At the r2SCAN+rVV10 level, the etch step (*N)3Si(NH2) + HF(g) + HF(g) → (*N)3SiF + HF(g) + NH3(g) (HF replacing NH2, with a second HF as the proton's relay) on β-Si₃N₄(101̄0) with 4.5 × 10¹⁴ NH₂/cm² and 4.5 × 10¹⁴ NH/cm² (supercell cross-section 1.32 nm²) shows an outward surface dipole change per cell from before to after the step, with any gas-phase product removed of -0.15 e Å.
At the r2SCAN+rVV10 level, the etch step (*O)2ZrF2 + HCl(g) → (*O)ZrClF2···*OH (HCl adding across the Zr-O back bond; once the site has reacted with 1 HF; Zr in place of the reacting Si atom; the site also has a dative bond to *OH) on α-cristobalite SiO₂(101) at a single-silanol coverage of 4.9 groups/nm² (supercell cross-section 1.63 nm²) shows a change in outward dipole moment per cell from the initial surface to the adsorbed products of -0.17 e Å.
At the r2SCAN+rVV10 level, the etch step H2O2(g) → H2O (near the surface, with no covalent bond to it) + O (on the site's own Si and its neighbour Si), with the surface's Si-Si parted (the first reaction of H2O2 near the Si-Si back bond of (*Si)(*SiH)2Si(OH)) on H-covered Si(110) with one adatom bound to each topmost Si (supercell cross-section 1.25 nm²) shows a change in the slab's outward dipole per simulation cell on going from the unreacted surface to the saddle point of 0.00 e Å, a TS Hirshfeld charge (reacting Si atom) of 0.18 e and a change in outward dipole moment per cell from the initial surface to the adsorbed products of 0.12 e Å.
At the r2SCAN+rVV10 level, the reaction SnCl2(g) + H* → SnHCl2* (insertion in a surface bond) at a surface Ge atom next to Si on (001)-oriented silicon with a chemisorbed hydrogen adlayer (2×1 reconstruction) (slab area 2.36 nm² per cell) shows a μ_z(TS) − μ_z(initial surface) per cell with z pointing out of the surface of -0.53 e Å, a net Hirshfeld charge on the reacting Ge centre at the saddle point of 0.07 e, a net Hirshfeld charge on the reacting H centre at the saddle point of -0.11 e, a net Hirshfeld charge on the reacting Sn centre at the saddle point of 0.29 e and a change in the cell's outward dipole (with the products adsorbed, from the surface before the step) of -0.45 e Å.